| Crystal | Space group | Case | Functional | Result |
|---|---|---|---|---|
| Co2Ga2Se5 | P-3m1, No. 164 | - | PBEsol+DMFT | largest lasting moment of a d shell in the paramagnet 0.931 μB; largest instantaneous moment of a d shell 1.587 μB; mass enhancement of the quasiparticles 3.398 |
| PtPdSb4 | R-3m, No. 166 | - | PBEsol+DMFT | largest lasting moment of a d shell in the paramagnet 0.014 μB; largest instantaneous moment of a d shell 0.731 μB; mass enhancement of the quasiparticles 1.005 |
| perovskite-type Mn4C | Pm-3m, No. 221 | +2.4% uniaxial strain along [001] | PBEsol+DMFT | largest lasting moment of a d shell in the paramagnet 2.791 μB; largest instantaneous moment of a d shell 3.260 μB |
| Cu3Ni3Sn2 | Pm, No. 6 | -2.4% biaxial strain in the (010) plane | PBEsol+DMFT | largest lasting moment of a d shell in the paramagnet 0.065 μB; largest instantaneous moment of a d shell 0.947 μB; mass enhancement of the quasiparticles 1.238 |
| CoIr4Fe3 | I4/mmm, No. 139 | - | PBEsol+DMFT | largest lasting moment of a d shell in the paramagnet 1.382 μB; largest instantaneous moment of a d shell 2.193 μB; mass enhancement of the quasiparticles 2.039 |
| La4RhAg2In | R-3m, No. 166 | +1% biaxial strain in the (0001) plane | PBEsol+DMFT | largest lasting moment of a d shell in the paramagnet 0.028 μB; largest instantaneous moment of a d shell 1.202 μB; mass enhancement of the quasiparticles 1.008 |
| MnCoPd2Ni8 | P-1, No. 2 | - | PBEsol+DMFT | largest lasting moment of a d shell in the paramagnet 3.750 μB; largest instantaneous moment of a d shell 3.870 μB |
| VMnCoCu | Pmmm, No. 47 | - | PBEsol+DMFT | largest lasting moment of a d shell in the paramagnet 1.433 μB; largest instantaneous moment of a d shell 2.406 μB; mass enhancement of the quasiparticles 2.465 |
| RbCuMnTe2 | I-4m2, No. 119 | - | PBEsol+DMFT | largest lasting moment of a d shell in the paramagnet 4.764 μB; largest instantaneous moment of a d shell 4.789 μB |
| BaCdMnZn2As2O2 | I4mm, No. 107 | - | PBEsol+DMFT | largest lasting moment of a d shell in the paramagnet 4.601 μB; largest instantaneous moment of a d shell 4.642 μB |
| CuAl2-type FeGe2 | - | - | PBEsol+DMFT | largest lasting moment of a d shell in the paramagnet 0.789 μB; largest instantaneous moment of a d shell 1.826 μB; mass enhancement of the quasiparticles 2.277 |
| PdBr2 | Pa-3, No. 205 | - | PBEsol+DMFT | largest lasting moment of a d shell in the paramagnet 0.153 μB; largest instantaneous moment of a d shell 0.962 μB; mass enhancement of the quasiparticles 1.217 |